Calculated properties

ordered Ge0.375Sn0.125Si0.5 (Cm) / SevenNet-l3i5 (machine-learned potential) / energy of mixing ΔE_mix (reference states: Ge3Si5 and Ge3Sn5, both in space group I-42m): 19.40 meV atom⁻¹